{"compound": "La2ON", "space_group": "P-3m1", "method": "r2SCAN", "volume [Å³ per atom]": 17.6}
{"compound": "Zr2FeNiSb2", "space_group": "I-42d", "method": "r2SCAN shifted to the HSE06 gap", "calculated onset above band gap [eV]": 0.76, "onset of direct absorption at 10 per μm [eV]": 1.93, "direct absorption at 589 nm [per μm]": 19, "efficiency of an ideal solar cell 0.5 μm thick by direct absorption [%]": 13.3}